DFT results

Q: What does optB88-vdW//r²SCAN+rVV10 give for the reaction [C4H10N]* + Hf(NMe2)4 → NMe2* + [C4H10N]Hf(NMe2)3 (Hf(NMe2)4 = tetrakis(dimethylamido)hafnium) at a full inhibitor layer of butylamine (bound by BuNH2 → C4H10N* + ½ H2; 6.1 per nm²), less one molecule per cell, on Cu (111), bare (A = 1.48 nm² per cell) (remark: not checked against measurements)?
A: The reaction energy from the separated reactants to the adsorbed products is 0.27 eV and the reaction energy from the separated reactants to the separated products is 0.50 eV.

Task: estimate the optB88-vdW//rev-vdW-DF2 result for the reaction MoO2(acac)2* + O* → MoO2(acac)* + CH3C(O)2CHC(CH3)O* on Mo(111) (acac: acetylacetonate) (remark: this method puts whole depositions too far uphill).
Answer: reaction energy with each species adsorbed separately -0.56 eV

Task: estimate the RPBE//rev-vdW-DF2 result for the reaction C2* → 2 C* on W(110) (remark: not checked against measurements).
Answer: reaction energy with each species adsorbed separately 0.37 eV

Q: What does r²SCAN+rVV10 give for the reaction MoCl5 → MoCl4* + Cl* at a full inhibitor layer of benzenethiol (bound by PhSH → C6H5S* + ½ H2; 2.8 per nm²), less one molecule per cell, on clean TiN(100) (A = 1.78 nm² per cell) (remark: not checked against measurements; the inhibitors move aside, over an unknown barrier)?
A: The reaction energy from the separated reactants to the adsorbed products is -4.56 eV.